Computed values

r2SCAN+rVV10 run on rhombohedral Bi1 S6 Sb3 [No. 160] finished: computed bandgap energy = 0.42 eV
PBE+D3(BJ) run on trigonal B1 In1 N1 Sb1 [No. 156] finished: computed bandgap energy = 0.00 eV